Within r2SCAN+U, Cs2FeF5 (P4/mmm) is found to have an E(next same-spin CB) − E(lowest CB) of 0.00 eV, an effective hole mass for density of states calculations of 22 m0, an effective DOS N_v (T = 300 K) of 2.6e+21 per cm³ and a VB1–VB2 splitting in the spin channel of the VBM of 0.89 eV. Within r2SCAN meta-GGA, GdB₃O₆ (gadolinium metaborate) (C2/c) is found to have an E(next same-spin CB) − E(lowest CB) of 0.00 eV, an exchange splitting between the conduction band minima of the two spin channels of 1.57 eV, a hole mass of 2.2 m0, an effective hole mass for density of states calculations of 2.0 m0, an effective DOS N_v (T = 300 K) of 7.3e+19 per cm³ and a VB1–VB2 splitting in the spin channel of the VBM of 0.13 eV.